Simulation summary

Task: estimate the DFT-r2SCAN result for NbRh (Pmma, no. 51).
Answer: magnetic moment 0.00 μB per atom